We ran RPBE//rev-vdW-DF2 on the surface reaction SiSiSi_ads → Si2_ads + Si_ads on single-crystal Mo(321) (remark: not checked against measurements; an adsorbate's atoms are at most weakly bonded to each other) and found that its reaction energy relative to isolated adsorbed species, without coadsorbate interactions is -0.10 eV.
We ran optB88-vdW//rev-vdW-DF2 on the reaction Ni(CH2CHCH2)2* → Ni(CH2CHCH2)(CH2CHCH)* + H* on Al/Ni-terminated NiAl(110) (remark: this method puts whole depositions too far uphill) and found that its reaction energy relative to isolated adsorbed species, without coadsorbate interactions is -0.31 eV.
We ran rev-vdW-DF2//r2SCAN+rVV10 on the reaction O-Hf(NEt2)3* + H2O + H2O → O-Hf(NEt2)2(OH)* + HNEt2 + H2O (co-reactant's ligand exchange; following O-H* + Hf(NEt2)4 → O-Hf(NEt2)3* + HNEt2; the grafted Hf is bonded to one O and one OH of the surface) on α-cristobalite SiO2(101) with 4.9 single Si-OH groups per nm² (in-plane supercell area 1.63 nm²) (remark: not checked against measurements; other bonds change too) and found that its ΔE_rxn from the separated reactants to the separated products is -1.24 eV, its reaction energy ΔE, separated reactants → adsorbed products (before desorption) is -1.98 eV and its E(both gaseous products desorbed) − E(both adsorbed) is 0.74 eV.
When H atom transfer from adsorbed CH2NH to the Al-terminated θ-CuAl2(001) surface, leaving CH2N* is calculated with rev-vdW-DF2 (remark: not checked against measurements), the reaction energy relative to isolated adsorbed species, without coadsorbate interactions is 0.55 eV.
When the elementary step CH2CCHC* + O* → CHCCHC* + OH* on Ru(0001) is calculated with r2SCAN+rVV10//rev-vdW-DF2 (remark: not checked against measurements), the reaction energy relative to isolated adsorbed species, without coadsorbate interactions is 0.46 eV.
When Ru(OH)(a) → Ru(a) + OH(a) on the RuAl(100) surface terminated by Al is calculated with RPBE//rev-vdW-DF2 (remark: this method puts whole depositions too far uphill), the reaction energy relative to isolated adsorbed species, without coadsorbate interactions is -0.36 eV.
When the reaction N-H* + HfCp(NMe2)3 → N-Hf(C5H5)(NMe2)2* + HNMe2 (HfCp(NMe2)3 = (cyclopentadienyl)tris(dimethylamido)hafnium) at a full inhibitor layer of methanesulfonic acid (bound by MeSO3H + NH2* → CH3SO3* + NH3; 3.4 per nm²) on amorphous Si3N4 with 4.3 NH2 and 4.3 NH per nm² (1.16 nm² cell) is calculated with ωB97M-V//r2SCAN+rVV10 (remark: not checked against measurements; a spectator ligand has slipped on or left its metal; its edge-sharing tetrahedra may be unusually reactive; one patch of a glass that a learned potential made; the slab has a lower form), the ΔE_r for forming the adsorbed products from the non-interacting reactants is 1.19 eV and the ΔE_rxn (separated reactants → separated products) is 1.43 eV.
When the reaction Cl(g) + H* → HCl(g) (abstraction by a radical) at a surface Ge atom next to Ge on H-covered Si(001)-2×1 (2.36 nm² cell) is calculated with HSE06-D3(BJ)//r2SCAN+rVV10 with a CCSD(T) cluster correction (remark: not checked against measurements), the ΔE_rxn from the separated reactants to the separated products is -1.25 eV, the reaction energy ΔE, separated reactants → adsorbed products (before desorption) is -1.43 eV and the energy of desorption of the gaseous product is 0.18 eV.
When the surface reaction CH3C(CH2)(CH3)NH2_ads → CH3C(CH)(CH3)NH2_ads + H_ads on single-crystal Rh(111) is calculated with optB88-vdW//rev-vdW-DF2 (remark: not checked against measurements), the reaction energy relative to isolated adsorbed species, without coadsorbate interactions is -0.15 eV.
We ran r2SCAN+rVV10 on the reaction Si-H + H2 → Si-H + H2 of one molecule with one Si-H bond in amorphous Si44N62H26 (a model of SiN:H at 20 at.% H concentration) (one representative scissile bond of 1.47 Å, first coordination shells: 1 H and 3 N around the attacked Si, 1 Si around the leaving H) (remark: this method missed its lab check on reaction energies; the glass is a bond-switching model; an exchange, so it measures only a rearrangement of the glass) and found that its E_products − E_reactants (free molecule and empty glass as reactants, byproduct removed to the gas phase) is 0.00 eV.
When the elementary step Al(CH3)2Cl* + * → Al(CH3)Cl* + CH3* on Cu(111) is calculated with rev-vdW-DF2 (remark: this method puts whole depositions too far uphill), the reaction energy relative to isolated adsorbed species, without coadsorbate interactions is 0.29 eV.
We ran rev-vdW-DF2 on H atom transfer from adsorbed AlH2Br to the Al-terminated Al3Ti(110) surface, leaving AlHBr* (remark: this method puts whole depositions too far uphill) and found that its reaction energy relative to isolated adsorbed species, without coadsorbate interactions is 0.04 eV.
We ran rev-vdW-DF2 on the surface reaction CH3CH2CH2CH2_ads → CH3CH2CH2CH_ads + H_ads on single-crystal Ir(111) (remark: not checked against measurements) and found that its reaction energy relative to isolated adsorbed species, without coadsorbate interactions is -0.17 eV.
When formation of cyclo[C(CH2CH3)(Si)CHCHCHCH]* and H* from cyclo[C(CH2CH3)(SiH)CHCHCHCH]* on the NiSi(111) facet with Ni/Si termination is calculated with optB88-vdW//rev-vdW-DF2 (remark: not checked against measurements; the surface itself rearranges), the reaction energy relative to isolated adsorbed species, without coadsorbate interactions is -0.44 eV.
When the reaction Mo(N(CH3)2)2(NH2)* → Mo(N(CH3)2)2* + NH2* on Mo/N-terminated β-Mo2N(001) is calculated with rev-vdW-DF2 (remark: this method puts whole depositions too far uphill), the reaction energy relative to isolated adsorbed species, without coadsorbate interactions is -0.15 eV.
We ran HSE06-D3(BJ)//r2SCAN+rVV10 on the reaction SiH2(g) → SiH2* (addition to dangling bonds; the Si atom bridges the two sites) at an atom of a step's edge and the lower terrace's nearest (bare C and bare Si) on 4H-SiC(0001) with bilayer-height steps and H termination away from the reaction site (in-plane supercell area 2.62 nm²) (remark: not checked against measurements; a structure isn't fully relaxed) and found that its overall reaction energy, from the separated reactants to the product is -5.68 eV.